{"compound": "C₈H₁₇B₁₀NO", "space_group": "P2₁, No. 4", "method": "r2SCAN+rVV10", "zz component of the O electric-field-gradient tensor in its principal axis system [×10²¹ V/m²]": 16.5, "η_Q(O)": 0.91, "magnitude of the O quadrupole coupling constant [MHz]": 10.2, "O NQR frequency ν_NQR (highest line) [MHz]": 2.74, "zz component of the N electric-field-gradient tensor in its principal axis system [×10²¹ V/m²]": -8.64, "η_Q(N)": 0.21}
{"compound": "As₄HfNi₃PdZr₂", "space_group": "Pm, No. 6", "method": "r2SCAN meta-GGA", "zz component of the Hf electric-field-gradient tensor in its principal axis system [×10²¹ V/m²]": 14.4, "η_Q(Hf)": 0.88, "magnitude of the Hf quadrupole coupling constant [MHz]": 1176, "Hf NQR frequency ν_NQR (highest line) [MHz]": 231}